Simulation summary

rhombohedral Sb2TeSe2 (R-3m), orbitals: Sb Se Te by r²SCAN+D4 → monolayer VBM Te(p) fraction 23 %, proportion of antimony s states at the bottom of the conduction band of a free-standing single layer 0.00 %, Sb p-projected share of the lowest unoccupied states of the isolated monolayer 73 %, proportion of selenium s states at the bottom of the conduction band of a free-standing single layer 8 %, Se p-projected share of the lowest unoccupied states of the isolated monolayer 1 %, proportion of tellurium s states at the bottom of the conduction band of a free-standing single layer 14 %